| formula | symmetry | functional | remark | result |
|---|---|---|---|---|
| TiNb2AlB8 | P6/mmm, no. 191 | r2SCAN | metallic, and in good metals electrons carry most of the heat | ratio of bulk to shear moduli (K/G) 1.31; longitudinal elastic wave velocity (vl) 9.69 km/s; transverse sound velocity 5.96 km/s; mean sound velocity vm 6.58 km/s; Debye temperature 946 K; glass limit of κ_lat 2.8 W/mK |
| Ca2RhPdZn | Imm2 | r2SCAN | - | Vzz(Pd) -14.7 ×10²¹ V/m²; (Vxx − Vyy)/Vzz at the Pd site 0.65; modulus of the palladium nuclear quadrupole coupling e²Qq/h 235 MHz; maximum palladium nuclear quadrupole resonance (NQR) frequency 65.8 MHz; Vzz(Zn) 8.05 ×10²¹ V/m²; (Vxx − Vyy)/Vzz at the Zn site 0.69 |
| NaInGa2I4 | P2/m, no. 10 | r²SCAN+rVV10 | - | per-atom electron population of the occupied In(5s) states 1.9; indium 5s band centre (filled states only, valence band top at zero) -3.58 eV; per-atom electron population of the occupied In(5p) states 1.1; per-atom electron population of the occupied Ga(4s) states 2.0; gallium 4s band centre (filled states only, valence band top at zero) -4.59 eV; per-atom electron population of the occupied Ga(4p) states 1.1 |
| CsBaRhF6 | F-43m, no. 216 | r2SCAN | - | calculated minimum direct band gap 2.77 eV |
| YbRhAl | Pnma | r2SCAN | - | ωp 3.25 eV; Fermi-surface rms average of vF 2.99 ×10⁵ m/s; figure of merit ρ0λ 15.0 ×10⁻¹⁶ Ω m²; ħω_p,min 2.70 eV; maximum plasma frequency 3.77 eV; ρλ product along the best axis 11.2 ×10⁻¹⁶ Ω m² |
| Sr3La3Ge4 | Amm2, no. 38 | r2SCAN | - | volume per atom 30 A^3/atom |
| VFeIrZn | F-43m, no. 216 | r2SCAN | - | magnitude of the spin contribution to the iron magnetic moment in the presence of SOC 2.64 μB; magnitude of the spin contribution to the iridium magnetic moment in the presence of SOC 0.18 μB |
| LaAuSb | P6_3/mmc, no. 194 | r²SCAN+rVV10 | - | reflectance at 450 nm 46 %; reflectance at 550 nm 51 %; reflectance at 633 nm 50 %; reflectance at 650 nm 50 % |
| Sc4Mg2Hf | Cmmm, no. 65 | r2SCAN | - | closest Mg–Mg contact distance 3.10 Å; distance between the nearest scandium and hafnium atoms 3.18 Å; closest Sc–Sc contact distance 3.21 Å |
| FrBi(CO3)2 | C2/c, no. 15 | r2SCAN | - | conduction-band density-of-states effective mass 6.7 m_e; conduction band effective density of states Nc at 300 K 4.3e+20 cm^-3; ΔE to next CB 0.08 eV; mh* 11 m_e; hole DOS mass mdh 11 m_e; NV (300 K) 8.8e+20 cm^-3 |
| InGa2N3 | Cc, no. 9 | r²SCAN shifted to the HSE06 gap | - | refractive index nc at 589 nm 2.63; RI at 589 nm (along b) 2.66; n(589 nm) for E ⊥ bc 2.66 |
| Sr8PdGe2 | C2/m, no. 12 | r2SCAN | - | Sr 4d contribution to N(EF) in states per eV per Sr atom 0.42; Pd 4d contribution to N(EF) in states per eV per Pd atom 0.12; Ge 4s contribution to N(EF) in states per eV per Ge atom 0.008; Ge 4p contribution to N(EF) in states per eV per Ge atom 0.14 |
| Hf2ZrN4 | Cmcm, no. 63 | r²SCAN shifted to the HSE06 gap | - | refractive index along the a axis at 589 nm 3.89; RI at 589 nm (along b) 3.29; refractive index nc at 589 nm 3.06 |
| KV2IO8 | C2/m, no. 12 | r2SCAN | - | conduction-band density-of-states effective mass 1.7 m_e; conduction band effective density of states Nc at 300 K 5.8e+19 cm^-3; ΔE to next CB 0.44 eV; mh* 2.8 m_e; hole DOS mass mdh 2.7 m_e; NV (300 K) 1.1e+20 cm^-3 |
| MnTh3N6 | Cmc2_1, no. 36 | r2SCAN | - | distance between the nearest manganese and nitrogen atoms 1.72 Å; distance between the nearest thorium and nitrogen atoms 2.28 Å |
| Ca3Fe3SbSi2O14 | P321, no. 150 | r²SCAN+U | - | fully spin-polarised energy range at the top of the valence band 0.16 eV; CBM offset between the two spin channels 0.18 eV |
| Ca2Ni2Si | Immm, no. 71 | r2SCAN | - | ΔHf -0.4 eV per atom |
| beta′-AgZn | Pm-3m | r2SCAN | - | unscreened Drude plasma energy 9.67 eV; plasmonic FOM (−Re ε/Im ε) at 633 nm 4.4; solar absorptance of an opaque sample 17 %; visible transmittance T_vis at a film thickness of 10 nm 47 %; average interband contribution to Im(ε) in the 800–2500 nm range 0.49 |
| La2Mg16Ag | R3m | r2SCAN | - | volume per atom 24 A^3/atom |
| MgRh2Al2 | P4/mbm, no. 127 | r2SCAN | - | per-atom electron population of the occupied Rh(4d) states 8.6; centre of gravity of the occupied Rh 4d states with respect to the Fermi energy -2.81 eV; per-atom electron population of the occupied Al(3p) states 2.3; centre of gravity of the occupied Al 3p states with respect to the Fermi energy -3.72 eV |
| trirutile NiTa2O6 | - | r²SCAN+U | - | rigidity modulus 95.4 GPa; Young's modulus (Y) 248 GPa; negative ratio of transverse to axial strain 0.30; density 8.41 g/cm3; bulk modulus under hydrostatic loading 208 GPa; universal anisotropy index A^U 1.3 |
| CsLaSn2Br8 | P-1, no. 2 | r²SCAN+rVV10 | - | tin 5s band centre (filled states only, valence band top at zero) -4.66 eV; per-atom electron population of the occupied Sn(5p) states 1.5; per-atom electron population of the occupied Br(4p) states 5.4; bromine 4p band centre (filled states only, valence band top at zero) -1.75 eV |
| Sr2ZnCoO2S2 | P3m1, no. 156 | r²SCAN shifted to the HSE06 gap | - | ordinary index no at 589 nm (E ⊥ c) 2.13; refractive index nc at 589 nm 1.98 |
| Ba5Ag2F12 | C2/m, no. 12 | r2SCAN | - | ΔE_hull 97 meV per atom; E_coh 4.84 eV per atom; density 4.96 g/cm3 |